Calculated properties

## β-silicon nitride in P63/m, No. 176, Mg-H pair (Mg_Si–H_i), charge 0, Cs symmetry, local vibrational mode: the highest of 3 found about its light atoms, mainly a stretch of N-H
RPBE at r2SCAN's lattice results
harmonic frequency: 3266 1/cm

## a-InGaZnO4 (cooling rate 3 K/ps), O atom (bonded to 2 Ga and 1 Zn; 3.11 Å from the defect) at an O vacancy (charge 0; the missing O was bonded to 1 Ga and 3 Zn; nearest metals Ga at 1.6 Å, Zn at 1.8 Å, Zn at 1.8 Å, Zn at 3.1 Å and Ga at 3.4 Å)
r2SCAN results
remark: not checked against measurements; a learned potential made the glass; with the core hole its sign may differ
initial-state oxygen 1s core-electron binding energy minus its mean value in the film without defects: -0.45 eV
initial-state O 1s core-level binding energy shift relative to the same atom in the defect-free structure: -0.06 eV

## an O vacancy in amorphous In-Ga-Zn oxide (In:Ga:Zn = 3:2:1), 174-atom sample no. 3, Fermi level at the conduction band minimum, against ½O2
r2SCAN results
remark: a learned potential made the glass; not checked against measurements
site-minimum formation energy, charge +2: 1.72 eV
site-minimum formation energy, charge 0: 2.87 eV

## indium phosphide in F-43m, No. 216, interstitial-type Frank partial dislocation, b = 1/3⟨111⟩, ξ = ⟨110⟩, SF plane (111), best core geometry from the search, dipole configuration under periodic boundary conditions, core spacing 21 Å
r2SCAN results
remark: not checked against measurements; the cell has little or no gap, so it may not be converged
minimum bond angle at the P core: 72 deg
widest bond angle at the phosphorus core: 142 deg

## 2H-aluminum nitride, antisite N on the Al sublattice, total magnetic moment 0 μB for q = 0 and 1 μB for q = -1, metastable configuration at q = -1
r2SCAN + one-dimensional multiphonon theory with HSE06 coupling results
remark: a lower electronic state was found; the carrier changes its orbital on the way; from an extrapolated curve; such values missed their lab check badly, and real capture can be far faster
σ_n(T = 300 K) for direct multiphonon capture of an electron at a defect of charge 0: 1.7e-14 cm²

## amorphous In-Ga-Zn-O (In:Ga:Zn = 4:2:3), O atom (neighbours In at 2.14 Å (which has 4 O), In at 2.17 Å (6 O), In at 2.37 Å (6 O), In at 2.38 Å (7 O); 2.74 Å from the defect) at an O vacancy holding one H (charge +1; as H on metal; the missing O was bonded to 2 In and 2 Zn; nearest metals Zn at 1.8 Å, Zn at 1.9 Å, In at 2.0 Å, In at 2.6 Å and In at 3.7 Å)
LAK ΔSCF on r2SCAN geometries results
remark: not checked against measurements; a learned potential made the glass; without the cell's charged background, about 0.2 eV higher per unit of positive charge
O 1s BE shift vs. mean O BE of the defect-free film: -0.16 eV

## aqueous conversion of [Sr(NH2OH)(H2O)7]²⁺ (dodecahedral, singlet, ligand bound by 1 amine N, protonated at O on N) to [Sr(NH2OH)(H2O)6]²⁺ (capped octahedral, singlet, ligand bound by 1 amine N, protonated at O on N), balanced by liquid water; ligand, in any protonation state: hydroxylamine
ωB97M-V/SMD//B3LYP-D4 with no outer waters results
remark: not checked against measurements
ΔG° at 25 °C: 17.2 kJ/mol

## neon–gallium neutral-atom pair in isolation, energies in the center-of-mass system, classical scattering by the repulsive branch of the lowest state identified
scalar-relativistic Hartree-Fock results
remark: not checked against measurements
momentum-transport cross section for collisions at 100 eV: 2.71 Å²
momentum-transport cross section for collisions at 300 eV: 1.60 Å²
momentum-transport cross section for collisions at 1000 eV: 0.745 Å²
momentum-transport cross section for collisions at 3000 eV: 0.339 Å²

## Si0.5Ge0.5(100)-(2×1):H (one H bonded to each dimer atom), band of the Ge-H stretch of GeH bonded to Ge and two Si (2 modes per cell), supercell cross-section 1.2 nm²
r2SCAN+rVV10 results
remark: one random arrangement of the alloy
average length of the stretching bonds: 1.540 Å
bond-projected interatomic force constant in Cartesian coordinates: 15.0 eV/Å²

## gas-phase dissociative ionization e⁻ + CHF=CF → CHF + CF⁺ + 2 e⁻, parent molecule: 1,2-difluorovinyl radical
r2SCAN-D4//ωB97X-D3(BJ) results
remark: not checked against measurements
thermodynamic threshold energy at 0 K: 14.22 eV

## SiFCH3 adsorbed on the Si-terminated (112) surface of tetragonal MoSi2
optB88-vdW//rev-vdW-DF2 results
remark: the same calculation in rev-vdW-DF2 missed its lab check
formation energy w.r.t. CH4(g) + SiH4(g) + HF(g) + H2(g): -1.60 eV

## amorphous In-Ga-Zn-O (In:Ga:Zn = 3:1:2), In atom (bonded to 6 O; 3.81 Å from the defect) at interstitial H (charge -1; as a hydroxyl; nearest metals In at 2.6 Å, In at 2.6 Å, Ga at 2.7 Å, Zn at 2.8 Å and In at 3.1 Å)
r2SCAN results
remark: not checked against measurements; a learned potential made the glass; it may ionize in a larger cell; metals trap two of the electrons, and in HSE06 such forms are almost never as stable as charge +1; without the cell's charged background, about 0.2 eV higher per unit of positive charge; with the core hole its sign may differ
initial-state indium 1s core-electron binding energy minus its mean value in the film without defects: -0.36 eV
initial-state In 1s core-level binding energy shift relative to the same atom in the defect-free structure: -0.20 eV

## the reaction BO* → B* + O* on Si-terminated tetragonal WSi2(112)
harmonic transition-state theory on r2SCAN+rVV10//rev-vdW-DF2 results
remark: the same calculation in rev-vdW-DF2 missed its lab check on barriers; the surface itself rearranges; a lower path, on which other bonds change too, may exist; the barrier may be too low, as DFT didn't follow the whole path
log₁₀ of the forward rate constant k_f (s⁻¹) at 200 °C: -5.5
log₁₀ of the forward rate constant k_f (s⁻¹) at 300 °C: -2.2
log₁₀ of the forward rate constant k_f (s⁻¹) at 400 °C: 0.0

## amorphous In-Ga-O with In:Ga = 1:2, O atom (bonded to 3 Ga at 1.85 to 1.92 Å), non-defective cell, melt-quench realization 2
r2SCAN with semicore states results
remark: such values missed their lab check; a learned potential made the glass
¹⁷O NMR quadrupolar coupling parameter C_Q: 5.68 MHz

## hexagonal BaZrSe3 in P63/mmc, r2SCAN structure
PBEsol results
remark: without dispersion, so weakly bound layers or chains may lie too far apart; its Fermi surface is small, so slight doping could change this greatly; it has a gap, or nearly one, in some functional, so may be no metal
Fermi velocity averaged over the Fermi surface: 2.23 ×10⁵ m/s

## (302)/[010] symmetric tilt GB of rutile SnO2
HSE06 results
remark: not checked against measurements; a lower structure may exist
separation energy: 1.42 J/m^2